According to DFT (r2SCAN), GeSi3 (P3m1) (remark: doubtful: two programs disagree under PBEsol) has a κ_L along the c axis at room temperature of 58.77 W/m·K. Experiment gives Si0.75Ge0.25 (alloy, amorphous) a thermal conductivity of 0.76 W/(m K) (film, differential 3-omega).